{"compound": "BrMgS2Sb", "space_group": "C2/m", "method": "DFT (LDA)", "CBM effective mass [m₀]": 0.38}
{"compound": "Pb3ZnSe2Te2", "space_group": "Amm2", "method": "r2SCAN+rVV10", "remark": "doubtful", "CBM effective mass [m₀]": 0.18}
{"compound": "CdSb2", "space_group": "P43212", "method": "DFT-PBEsol", "CBM effective mass [m₀]": 0.09}
{"compound": "Cu2HgTiSe4", "space_group": "I-42m", "method": "DFT-HSE06", "remark": "doubtful", "CBM effective mass [m₀]": 0.64}
{"compound": "CsLaTe2", "space_group": "R3m", "method": "DFT-r2SCAN", "CBM effective mass [m₀]": 0.67}
{"compound": "SrMg2S3", "space_group": "P-3m1", "method": "mBJ", "CBM effective mass [m₀]": 0.55}
{"compound": "F6HgNi", "space_group": "R-3", "method": "LDA+U", "remark": "doubtful", "CBM effective mass [m₀]": 2.25}
{"compound": "CsMg4Sb3", "space_group": "P4/mmm", "method": "rSCAN", "CBM effective mass [m₀]": 0.35}
{"compound": "GaLiPtZr", "space_group": "F-43m", "method": "DFT-r2SCAN", "CBM effective mass [m₀]": 1.85}
{"compound": "CdHg3SeTe3", "space_group": "Cm", "method": "HISS", "CBM effective mass [m₀]": 0.04}
{"compound": "KLiO2Zn", "space_group": "P3m1", "method": "DFT-PBEsol", "CBM effective mass [m₀]": 0.31}
{"compound": "CdHg2Te4Zn", "space_group": "R3m", "method": "DFT-HSE06", "CBM effective mass [m₀]": 0.05}
{"compound": "Al4SSe3", "space_group": "Cm", "method": "rVV10", "remark": "doubtful", "CBM effective mass [m₀]": 0.43}
{"compound": "ZrSi4C5", "space_group": "I-4", "method": "GFN1-xTB (tight binding)", "remark": "doubtful", "CBM effective mass [m₀]": 3.68}
{"compound": "MgO4SiZn", "space_group": "Imma", "method": "AK13", "CBM effective mass [m₀]": 0.40}
{"compound": "Br4CdLi2", "space_group": "P-42m", "method": "DFT-PBEsol", "CBM effective mass [m₀]": 0.33}